crystal & symmetry & system & functional & result & observed \\
\hline
Nb$_2$Cr$_2$CN$_2$ & Imm2 & - & r²SCAN & formation energy from the elements -0.61 eV atom⁻¹ & - \\
Pt$_3$Cu$_5$ & P4mm & - & SevenNet-l3i5 (machine-learned potential) & atomic volume 13.4 Å^3/atom & - \\
Ge$_3$Si$_2$C & P3m1 & - & HSE06 & electronic DOS in a window of about ±0.2 eV centered on the Fermi energy 0.061 states/eV per atom & - \\
URhAl & P-62m & +0.75% uniaxial strain along [0001] & optB88-vdW & electronic DOS in a window of about ±0.2 eV centered on the Fermi energy 1.583 states/eV per atom; electron spin polarization in an energy window around E$_F$ 48.49 %; largest atomic spin magnetic moment 1.791 μB & unstrained URhAl (ZrNiAl type, P-62m): ordered moment 0.94 μB (for U, polarized neutron diffraction) \\